[r²SCAN] GaSbTeZn in P3m1, No. 156, temperature: 300, doping: 20: complexity factor with 10²⁰ electrons per cm³ at 300 K = 2.4, ratio of the best axis's peak power factor with electrons at 300 K to the worst axis's at that doping = 1.5, complexity factor with 10²⁰ holes per cm³ at 300 K = 0.3, ratio of the best axis's peak power factor with holes at 300 K to the worst axis's at that doping = 57.1
[r²SCAN] TlAgSe in P4/nmm, temperature: 300, doping: 20: complexity factor with 10²⁰ electrons per cm³ at 300 K = 5.2, ratio of the best axis's peak power factor with electrons at 300 K to the worst axis's at that doping = 1.7, complexity factor with 10²⁰ holes per cm³ at 300 K = 13.8, ratio of the best axis's peak power factor with holes at 300 K to the worst axis's at that doping = 5.5